LDA run on Cd4STe3 (space group C2/m) finished: mean density of states in a window of roughly ±0.2 eV centred on E_F = 0.389 states/eV per atom